4H-SiC in P63mc, P on C's site, 4H polytype, quasi-cubic (k) C site, charge +1, no free-carrier scattering, 1e20 defects/cm³, averaged over directions; HSE06 (partly with r²SCAN force constants) + T-matrix and Boltzmann transport (remark: the same calculation in r2SCAN missed its lab check on dopants that give free carriers); lattice thermal conductivity at 300 K (with only the defect's mass change): 379 W/(m K)